First-principles data

* amorphous 1:1:4 indium-gallium-zinc oxide, Ga atom (with a share of the trapped electrons; neighbours O at 1.91, 1.91 and 1.93 Å; nearest metal Zn at 2.56 Å; 1.54 Å from the defect) at an O vacancy (charge 0; the missing O was bonded to 1 Ga and 2 Zn; nearest metals Ga at 1.5 Å, Zn at 1.7 Å, Zn at 2.2 Å, Zn at 3.1 Å and Zn at 3.2 Å): DFT-r2SCAN (remark: such values missed their lab check; a learned potential made the glass) ⁷¹Ga quadrupolar coupling constant C_Q -17.7 MHz, asymmetry ηQ of the quadrupole coupling tensor 0.47
* formation of RuH(CH2CHCH2)2(CH3O) from Ru(CH2CHCH2)2 and CH3OH by gas-phase oxidative addition: PBE0-D3(BJ)//ωB97X-D3(BJ) (remark: the same calculation in ωB97M-V missed its lab check on activation energies) activation enthalpy at 298 K relative to the separated reactants on the singlet surface 24.5 kJ mol⁻¹